bilayer with ZrS2 on top of ZrSeS by r2SCAN+rVV10 with HSE06 band edges → electron barrier from the lower sheet into the upper -0.138 eV
bilayer with CdPSe3 on top of MoS2 by r2SCAN+rVV10 with HSE06 band edges → electron barrier from the lower sheet into the upper 0.282 eV
arsenene on GaSe by r2SCAN+rVV10 with HSE06 band edges → electron barrier from the lower sheet into the upper -0.197 eV
bilayer with WSeTe on top of ZrSSe by r2SCAN+rVV10 with HSE06 band edges (remark: unreliable, as it has next to no gap) → electron barrier from the lower sheet into the upper 1.370 eV
bilayer with PtSeTe on top of PtSeS by r2SCAN+rVV10 with HSE06 band edges → electron barrier from the lower sheet into the upper 0.555 eV
bilayer with CdI2 on top of BiI3 by r2SCAN+rVV10 with HSE06 band edges → electron barrier from the lower sheet into the upper 1.095 eV
bilayer with Cu2WS4 on top of GaGeTe by r2SCAN+rVV10 with HSE06 band edges → electron barrier from the lower sheet into the upper -0.069 eV
bilayer with WS2 on top of GaSe by r2SCAN+rVV10 with HSE06 band edges → electron barrier from the lower sheet into the upper -0.435 eV
bilayer with BiI3 on top of PtSTe by r2SCAN+rVV10 with HSE06 band edges → electron barrier from the lower sheet into the upper -0.873 eV
bilayer with PtSSe on top of PtTeS by r2SCAN+rVV10 with HSE06 band edges → electron barrier from the lower sheet into the upper 1.143 eV
bilayer with GaS on top of ZrNBr by r2SCAN+rVV10 with HSE06 band edges → electron barrier from the lower sheet into the upper 0.906 eV
bilayer with WSi2N4 on top of HfSe2 by r2SCAN+rVV10 with HSE06 band edges → electron barrier from the lower sheet into the upper 1.806 eV
bilayer with MoSi2N4 on top of HfNCl by r2SCAN+rVV10 with HSE06 band edges → electron barrier from the lower sheet into the upper 0.608 eV
bilayer with WSeS on top of MoS2 by r2SCAN+rVV10 with HSE06 band edges → electron barrier from the lower sheet into the upper 0.160 eV
SnS on PtS2 by r2SCAN+rVV10 with HSE06 band edges → electron barrier from the lower sheet into the upper 0.923 eV
bilayer with Mo0.25W0.75Te2 on top of BiOBr by r2SCAN+rVV10 with HSE06 band edges (remark: unreliable, as it has next to no gap) → electron barrier from the lower sheet into the upper 1.249 eV